Computed values

Compound  Space group  System  Functional  Calculated energy band gap [eV]
CdSnBi$_2$  Fm$\bar{3}$m  external pressure of 3 GPa  LDA (VWN)  0.0
Rb2GeBr3Cl2I  Cm  Cm order with 50% unlike pairs  HSE06 hybrid DFT  1.4